Simulation summary

* PdSnS4 in No. 10, freestanding sheet, 1 ML: LDA ionization energy 6.38 eV
* SnPtO4, neutral Sn vacancy in a sheet, 36-atom cell: MS-B86bl ionization energy 7.23 eV
* Ag2CdSiS4 in I-42m, (100) surface, 13.8 Å film: LDA ionization energy 6.14 eV
* H2Cd2O3 in No. 164, freestanding sheet, 1 ML: HSE06+D3 ionization energy 4.64 eV
* InGaSSe in P3m1, sheet, 2 layers: r²SCAN+D3(BJ) (remark: doubtful) ionization energy 5.98 eV
* Mg2Zn2Se3Te (010) in No. 8, 4.2-Å-thick slab: HISS ionization energy 6.88 eV
* Ga4N3P (11-20) in No. 160, 5.0-Å-thick slab: r²SCAN+SOC ionization energy 5.33 eV
* KN3 (10-10) in No. 166, 10.7-Å-thick slab: PBEsol ionization energy 3.83 eV
* In2CrTeO8 (010) in No. 65, 10.3-Å-thick slab: r2SCAN ionization energy 6.66 eV
* AgGaOS (001) in No. 14, 11.6-Å-thick slab: PBEsol ionization energy 6.11 eV
* CsAlH2 (100) in No. 63, 14.8-Å-thick slab: PBEsol ionization energy 2.44 eV
* CrSeI in No. 59, freestanding sheet, 1 ML: r2SCAN ionization energy 5.86 eV
* HgZn2S2Se (11-20) in No. 160, 3.9-Å-thick slab: PBEsol ionization energy 6.01 eV
* Rb2O (11-20) in No. 166, 8.3-Å-thick slab: rVV10 ionization energy 2.25 eV
* InGeS3 in No. 162, freestanding sheet, 2-layer slab: LDA ionization energy 6.30 eV
* Cu2SnS2Se (110) in No. 36, 17.3-Å-thick slab: r2SCAN ionization energy 5.04 eV